DFT results

anti-Ruddlesden-Popper Sr₄Sb₂O [I4/mmm, No. 139]; r²SCAN+rVV10; shortest Sr–O bond length 2.48 Å; shortest Sr–Sb bond length 3.34 Å